First-principles data

1. isolated neutral Zn–In atom pair, lowest electronic state found, positive if the In end is positive: scalar-relativistic r2SCAN dipole moment (2.2 Å apart) -0.25 D, dipole moment (2.4 Å apart) -0.23 D, dipole moment (2.6 Å apart) -0.19 D